## Ti-substituted Hf₀.₅Zr₀.₅O₂ (monoclinic, P21/c) with a Ti cation fraction of 12.5%, epitaxially strained to the (111) plane of the polar phase at 0% biaxial strain, in its own lowest-energy orientation, single Hf₁₄Zr₁₄Ti₄O₆₄ SQS
r2SCAN+rVV10 results
remark: the monoclinic phase is strongly distorted
mean Bader charge on Ti atoms: 2.36 e
mean Bader charge on Hf atoms: 2.73 e
mean Bader charge on Zr atoms: 2.69 e
mean Bader charge on O atoms: -1.33 e

## non-polar orthorhombic Hf₀.₅Zr₀.₅O₂ (space group Pbcn) doped with 3.12 cat.% Ti, relaxed lattice parameters and positions (zero stress), one Zr₁₆Hf₁₅TiO₆₄ SQS, no configurational averaging
r2SCAN+rVV10 results
mean Bader charge on Ti atoms: 2.38 e
mean Bader charge on Hf atoms: 2.74 e
mean Bader charge on Zr atoms: 2.71 e
mean Bader charge on O atoms: -1.35 e